| Compound | Symmetry | System | Theory | Substitution energy [eV] |
|---|---|---|---|---|
| D024 TiPd3 | - | Mn on the Pd site (site 2 of 2), site fraction 1/36 | PET-OMat-S (machine-learned potential) | 0.83 |
| tetragonal In2AsSb | P4/nmm, #129 | N on the As site, site fraction 1/8 | r2SCAN+D3(BJ)-ATM | 1.94 |